## protonolysis reaction Pt(CH3)(OH)(CO)2(g) + H2O(g) → Pt(OH)2(CO)2(g) + CH4(g)
transition-state theory with Eckart tunneling on PBE0-D3(BJ)//ωB97X-D3(BJ) results
remark: the same calculation in ωB97M-V missed its lab check on rates
log₁₀ of the second-order rate constant (cm³ molecule⁻¹ s⁻¹) in the infinite-pressure limit at 100 °C: -40.4
log₁₀ of the second-order rate constant (cm³ molecule⁻¹ s⁻¹) in the infinite-pressure limit at 200 °C: -35.0
log₁₀ of the second-order rate constant (cm³ molecule⁻¹ s⁻¹) in the infinite-pressure limit at 300 °C: -31.3
log₁₀ of the second-order rate constant (cm³ molecule⁻¹ s⁻¹) in the infinite-pressure limit at 400 °C: -28.6